Task: estimate the the free ion's multiplets result for orthorhombic Yb3O4Br [Cmcm, no. 63].
Answer: free-ion μ_eff of the f ion at 300 K 4.5 μB

Q: What does the free ion's multiplets give for orthorhombic EuSO4 [Cmcm, no. 63]?
A: The free-ion μ_eff of the f ion at 300 K is 7.9 μB.

Task: estimate the the free ion's multiplets result for monoclinic Eu2Si2O7 [C2/m, no. 12].
Answer: free-ion μ_eff of the f ion at 300 K 3.1 μB

Task: estimate the the free ion's multiplets result for rhombohedral thulium sulfide Tm2S3 [R-3, no. 148].
Answer: free-ion μ_eff of the f ion at 300 K 7.6 μB